Calculated properties

DFT-r2SCAN predicts that the (210) face of RhSbS in P2_13 (outermost layer 2 Sb, subsurface 2 Rh, from the bulk band edges) has an E_vac − E_CBM of 4.12 eV.
DFT-r2SCAN gives the (011) face of TlNO3-III in Pnma (outermost layer O, subsurface N and O, from the bulk band edges) an E_vac − E_CBM of 3.37 eV.
DFT-HSE06 predicts that the (110) face of ZnCu2SiSe3S in Cm (outermost layer half a layer of Se, subsurface Zn, from the bulk band edges) has an E_vac − E_CBM of 3.89 eV.
DFT-HSE06 predicts that the (11-24) face of AgCuSr2As2 in P-6m2 (outermost layer AgCuSr2As2, subsurface AgCuSr2As2, from the bulk band edges) has an E_vac − E_CBM of 2.63 eV.
DFT-r2SCAN gives the (100) face of monoclinic wolframite-type WCuO4 in P2/c (outermost layer half a layer of Cu, subsurface O, from the bulk band edges) an E_vac − E_CBM of 5.55 eV.
r²SCAN+rVV10 predicts that the (001) face of In4Bi2S9 in P2_1/m (outermost layer Bi, subsurface S (out of InS2), S, InS (out of InS2) and In, from the bulk band edges) has an E_vac − E_CBM of 2.38 eV.
DFT-HSE06 predicts that the (10-10) surface of SrAl2O4 in P63 (ending in 2 O over O, from the bulk band edges) has an E_vac − E_CBM of 1.41 eV.
DFT-r2SCAN gives the (310) face of columbite-type V2ZnO6 (outermost layer 3 O, subsurface ZnV2, from the bulk band edges) an E_vac − E_CBM of 6.18 eV.
DFT-HSE06 predicts that the (001) face of chalcopyrite SnZnN2 (outermost layer Sn (out of ZnSn), subsurface 2 N, from the bulk band edges) has an E_vac − E_CBM of 4.50 eV.
DFT-HSE06 predicts that the (110) face of CoKCs2F6 in Immm (outermost layer half a layer of Cs, subsurface F, from the bulk band edges) has an E_vac − E_CBM of 2.60 eV.
DFT-r2SCAN predicts that the (11-20) surface of GaRuF6 in R-3 (ending in 2 F over F, from the bulk band edges) has an E_vac − E_CBM of 6.44 eV.
DFT-HSE06 gives the (001) face of MnCs4As2S8 in P-1 (outermost layer Cs, subsurface 2 S, from the bulk band edges) an E_vac − E_CBM of 1.18 eV.